DFT results

At the HSE06 hybrid DFT level, C on O's site with added H near the interface of amorphous Al2O3 on β-Ga2O3(-201) (β-Ga₂O₃, d = 3.4 Å from interface 1) (remark: one site in one model; a metastable level; includes a wider rearrangement of the stack; this method missed its lab check) shows a (+3/+2) charge transition level above the VBM of β-Ga₂O₃ of 3.02 eV.
At the HISS level, interstitial H near the interface of amorphous SiO2 on β-Ga2O3(010) (1.6 Å into the amorphous SiO2 from interface 2, bonded to 1 O at charge +1, bonded to 1 Ga at charge -1) (remark: one site in one model; includes a wider rearrangement of the stack; its depth differs with its charge; the same calculation in HSE06 missed its lab check) shows a (+1/-1) charge transition level above the VBM of β-Ga₂O₃ of 4.02 eV.